Calculated properties

crystal & system & functional & remark & surface excess energy per unit area, averaged over the top and bottom surfaces and referenced to the crystal and free HF and H2O at 0 K [J m-2] & E_rel w.r.t. bulk monoclinic P21/c, HF(g) and H2O(g) at 0 K [meV per cation] & total-energy change per oxygen atom of the bare film replaced by 2 F, with uptake of HF and release of H2O (exothermic if negative) [eV] & size of the vacuum-level shift from one face to the other [eV] \\
\hline
a free-standing (101) film of 2 cation layers cut from tetragonal (P42/nmc) ZrO2 & indexed on a 3.6 × 3.6 × 5.2 Å cell, with 4 × (O replaced by 2 F) on each face per 45 Å² cell & LDA on r²SCAN+rVV10 geometries & not checked against measurements; the film left that phase as it relaxed, and what it became depends on the search; the phase may yet survive in DFT & -1.242 & -826.8 & -1.848 & 0.00 \\